Calculated properties

Crystal; Space group; Case; Method; Remark; Energy of formation [eV]
Y₈GeAs₃Te₃; R-3m; neutral Nᵢ defect, relative to the pure elements, supercell of 30 atoms; DFT-HSE06; doubtful: it includes the strain energy of another functional's geometry; -1.51